Crystal; Space group; Functional; Incompressibility [GPa]
CdBe2STe2; C222; DFT (PBEsol); 65
LiNb3O8 (lithium triniobate); Cm; SevenNet-0 (machine-learned potential); 99
TaIrGa5; P4/mmm; PET-OMat-S (machine-learned potential); 125
SrIrAs; P63/mmc; DFT (PBEsol); 90
Mo2ZrS3Te3; P3m1; r2SCAN+rVV10; 40
PbAg2Se2; P-3m1; DFT-LDA; 71
BaRhZn2; R-3m; HSE06 hybrid DFT; 55
YSc2InN4; I4/mmm; PET-OMAD-S (machine-learned potential); 183
Be4CdZn3Te8; P3m1; PET-MAD-S 1.6 (machine-learned potential); 49
ScIn4N5; I-4m2; DFT (PBEsol); 137
Zn3In2Se6; R3; r2SCAN meta-GGA; 43
Ti4C2SbTe; P-6m2; DFT (PBEsol); 152
TiPtCu4; F-43m; EAM (force field); 166
Sr2SnO2SeS; Cm; DFT (PBEsol); 59
TiW2Mo2C5; P3m1; MACE-MPA-0 (machine-learned potential); 375
Pd3CuAg2; P-3m1; DFT (PBEsol); 162
La2AsTe; P4/mmm; DFT (PBEsol); 68
Ba4AsBr5; Immm; DFT (PBEsol); 23
Ga3InNAs3; Amm2; DFT (PBEsol); 70
Mg2Sc6FeCo3; I4mm; DFT (PBEsol); 78
HfTiZn; P4/nmm; DFT (PBEsol); 109
Ca3Mg4Ag2La3; Imm2; DFT (PBEsol); 37
Co3IrNi; Cm; PET-OMat-S (machine-learned potential); 140
Ta2NbCN2; Pm; DFT (PBEsol); 303
KLaTe2; R-3m; DFT (PBEsol); 27
KNa5H4F2; Cm; SevenNet-0 (machine-learned potential); 21
Zr3S2Se2Te2; C2/m; rVV10; 30
SrZn2O3; Immm; DFT (PBEsol); 132
SnPAsO6; P312; HSE06 hybrid DFT; 144
Ir7Zn; Fm-3m; PET-MAD-S 1.6 (machine-learned potential); 271
CuBS2; I-42d; PET-OMAD-S (machine-learned potential); 122
HfSn2SiO8; Cmm2; PET-OMAD-S (machine-learned potential); 215